Calculated properties

* Ag at the Σ19(331)[1$\bar{1}$0] STGB in fcc Cu, solute coverage of one atom per 1.11 nm²: PBEsol (remark: the same calculation in r2SCAN missed its lab check) segregation energy from a substitutional site in bulk Cu (negative if bound) (most stable site) -0.31 eV